Task: estimate the r²SCAN+rVV10 result for Cr2MnSe4 [No. 12].
Answer: cell volume per atom 19.9 Å³/atom

Q: What does PBE give for Al3Li2B10 [No. 65]?
A: The cell volume per atom is 8.4 Å³/atom.

Task: estimate the r²SCAN+rVV10 result for ThGeTe [No. 129].
Answer: cell volume per atom 27.4 Å³/atom

Task: estimate the r²SCAN result for V2HfS4 [No. 12] (spin polarization neglected).
Answer: ρ 5.74 g cm⁻³, atomisation energy per atom 5.24 eV/atom and total density of states (TDOS) at E_F 0.466 per eV per atom

Q: What does r²SCAN give for Al8Fe4Yb [No. 139]?
A: The cell volume per atom is 14.6 Å³/atom.

Task: estimate the PBE result for K3As7 [P-3].
Answer: formation energy from the elements -0.36 eV/atom

Task: estimate the r²SCAN result for Au3Rb3Sb2 [No. 166].
Answer: formation energy from the elements -0.54 eV/atom

Task: estimate the r²SCAN result for BN [No. 42].
Answer: calculated E_g 4.24 eV
Experiment gives BN (phase not stated) a band gap of 6.4 eV (300 K, indirect).

Task: estimate the r²SCAN result for Sr2ScIrO6 [P21/c].
Answer: formation energy from the elements -2.65 eV/atom

Q: What does PBE give for Ti3N4 [No. 176]?
A: The calculated E_g^dir is 1.93 eV.

Task: estimate the r²SCAN+rVV10 result for Nb3Hf5Te4 [No. 99].
Answer: net magnetization 0.00 μB per atom

Q: What does r²SCAN give for LaRuRhP2 [P4/nmm]?
A: The formation energy from the elements is -1.16 eV/atom.

Task: estimate the r²SCAN result for GaGd3O6 [No. 36].
Answer: net magnetization 0.00 μB per atom

Q: What does r²SCAN+rVV10 give for BeHF [C2/m]?
A: The cell volume per atom is 11.6 Å³/atom.

Task: estimate the PBE result for CuBa2O2Cl [No. 166].
Answer: ρ 4.40 g cm⁻³, decomposition energy (negative if stable) -69 meV atom⁻¹ and atomisation energy per atom 4.65 eV/atom

Task: estimate the r²SCAN result for Hg4S3 [No. 223].
Answer: ρ 7.71 g cm⁻³, decomposition energy (negative if stable) 96 meV atom⁻¹ and atomisation energy per atom 1.64 eV/atom

Task: estimate the r²SCAN+rVV10 result for Mn4NiLi3O8 [No. 166].
Answer: formation energy from the elements -2.00 eV/atom

Task: estimate the PBE result for Ru2Re2CaB4 [No. 81].
Answer: cell volume per atom 12.7 Å³/atom

Q: What does r²SCAN give for Al2Ba3Ge3 [No. 43]?
A: The net magnetization is 0.00 μB per atom.

Task: estimate the r²SCAN result for PbAgKF6 [No. 146].
Answer: cell volume per atom 18.6 Å³/atom

Task: estimate the r²SCAN+U result for Fe2SrO4 [No. 40].
Answer: net magnetization 0.00 μB per atom

Q: What does r²SCAN give for ZnMn2Li4GeAs2 [No. 44]?
A: The formation energy from the elements is -0.49 eV/atom.

Task: estimate the r²SCAN result for HfMg2Li2O5 [No. 12].
Answer: calculated E_g^dir 4.56 eV

Q: What does PBE give for KBiSe2 [R-3m]?
A: The net magnetization is 0.00 μB per atom.

Task: estimate the r²SCAN result for ThBi2O4F2 [No. 12].
Answer: cell volume per atom 15.5 Å³/atom

Q: What does PET-OMat, harmonic, on a structure that the potential relaxed and DFT didn't give for Fe2Ba3TeO9 [No. 164] (element: Fe)?
A: The MLIP-predicted per-axis RMS thermal displacement of Fe atoms at 298 K is 0.079 Å.

Task: estimate the r²SCAN+rVV10 result for RbGaSe2 [I-42d].
Answer: formation energy from the elements -1.08 eV/atom

Task: estimate the r²SCAN+U result for Ni2Ac2O5 [No. 55].
Answer: calculated E_g^dir 2.21 eV

Task: estimate the r²SCAN result for RhMn2Ge2 [No. 51].
Answer: ρ 7.67 g cm⁻³, decomposition energy (negative if stable) 77 meV atom⁻¹, atomisation energy per atom 4.23 eV/atom and total density of states (TDOS) at E_F 0.44 per eV per atom

Task: estimate the r²SCAN result for K4V5O14 [C2].
Answer: ρ 2.83 g cm⁻³, decomposition energy (negative if stable) 30 meV atom⁻¹ and atomisation energy per atom 5.43 eV/atom

Q: What does r²SCAN+rVV10 give for MnOF2·2H2O [No. 12]?
A: The calculated E_g is 1.54 eV.

Task: estimate the PBEsol result for BiRbO3 [No. 143] (compare: structure).
Answer: PBEsol equilibrium volume 18.64 Å³/atom and E_f (PBEsol) -1.182 eV/atom